DFT results

HSE06-D3(BJ)//r2SCAN+rVV10 with a CCSD(T) cluster correction gives the etch step (*O)2Si(OH)2 + H3PO4(g) → (*O)Si(OH)2(OPO(OH)2) + *OH (H3PO4 breaking the Si-O back bond) on α-quartz SiO2(0001) with 9.7 geminal silanols per nm² (1.44 nm² cell) (remark: r2SCAN+rVV10 missed its lab check on barriers) a barrier height ΔE‡ above the adsorbed pre-reaction complex of 1.99 eV, a ΔETS vs. isolated reactants of 0.99 eV and a reverse activation energy of 0.88 eV. HSE06-D3(BJ)//r2SCAN+rVV10 with a CCSD(T) cluster correction predicts that the etch step (*Si)3Si• + CH2F2(g) → (*Si)3SiF + CH2F(g) (the dangling bond taking F from CH2F2) on Si(111):H (1 H per top Si) (cell area 1.15 nm²) (remark: this method missed its lab check on barriers; semilocal DFT tends to lower or remove radicals' barriers) has a barrier height ΔE‡ above the adsorbed pre-reaction complex of 1.43 eV, a ΔETS vs. isolated reactants of 1.28 eV, a backward barrier from the surface-bound products of 2.03 eV and an effective activation energy Ea,eff (largest rise from any state to any subsequent state, desorption included) of 1.43 eV.